Computed values

Calculations on a single B-for-Mo substitution 1.7 Å deep in the Si-terminated (101̄1) slab of hexagonal MoSi₂ (B shifts off the site during geometry optimization) with RPBE on rescaled rev-vdW-DF2 geometries (remark: the same calculation in rev-vdW-DF2 missed its lab check on pure metals; reference state: metastable, as the impurity lies lower away from the site) yield an energy change on moving the impurity to this site from an equivalent site 4.6 Å below the surface of -1.93 eV. Calculations on Te on W's site at the top of the slip by 1/2[11-1] on (112) in W (Im-3m) with PBEsol on r2SCAN geometries (remark: not checked against measurements) yield a segregation energy at the site closest to the fault plane (negative = bound) of -1.567 eV. Calculations on Al_C at the (111) intrinsic stacking fault in SiC (F4̄3m) (net charge -1 e) with r2SCAN (VASP) (remark: not checked against measurements; uncertain by about 0.01 eV from the potential step across the fault) yield a dopant segregation energy at the site closest to the fault plane, taken from the side of the polar fault with the lower dopant energy, negative values meaning segregation is favored of 0.128 eV and a minimum segregation energy over sites near the planar fault, for the side of the polar fault on which the defect has the lower energy, negative if bound to the fault of 0.000 eV. Calculations on interstitial Ni at the (111) extrinsic stacking fault in Ge (Fd3̄m) (net charge 0 e) with HSE06 on r2SCAN geometries (VASP) (remark: not checked against measurements) yield a segregation energy E_seg for the most favourable site at or adjacent to the fault (negative for binding) of -0.111 eV. With r²SCAN, we obtain for Cd on Ga's site at the intrinsic stacking fault on (111) in GaN (F-43m) (charge -1) (remark: not checked against measurements) a dopant segregation energy at the site closest to the fault plane, taken from the side of the polar fault with the lower dopant energy, negative values meaning segregation is favored of 0.097 eV and a minimum segregation energy over sites near the planar fault, for the side of the polar fault on which the defect has the lower energy, negative if bound to the fault of -0.010 eV. With RPBE on r2SCAN geometries, we obtain for Sc substituting for Ru at the I1 intrinsic stacking fault on (0001) in Ru (P6₃/mmc) (remark: not checked against measurements; the reference site may not be converged) a segregation energy at the site closest to the fault plane (negative = bound) of -0.360 eV. With r²SCAN, we obtain for Sc_Al at the (101̄0) IDB* inversion domain boundary in AlN (P6₃mc) (net charge 0 e) (remark: not checked against measurements) a segregation energy at the site closest to the fault plane (negative = bound) of -0.072 eV. With r2SCAN+rVV10 on rescaled rev-vdW-DF2 geometries, we obtain for substitutional As on the Rh site 0.8 Å below the Si-terminated (011) surface of MnP-type RhSi (As relaxes to an off-site position, axes chosen so that b < a < c) (remark: the same calculation in rev-vdW-DF2 missed its lab check on pure metals; metastable, as the impurity lies lower away from the site; reference state: a whole plane shifted sideways, so it may depend on the slab's size) an energy change on moving the impurity to this site from an equivalent site 3.3 Å below the surface of -1.43 eV.